Calculated properties

| Formula | Symmetry | Method | Lowest optical phonon at the zone centre (negative if imaginary) [cm⁻¹] |
|---|---|---|---|
| SrPtZn2 | R-3m | GGA-PBEsol | 42.68 |